When RhPt3 (Pm-3m) is calculated with AM05 (remark: doubtful: it includes the strain energy of another functional's geometry), the alloy formation energy referenced to the Fm-3m phases of platinum and rhodium is -6.492 meV atom⁻¹.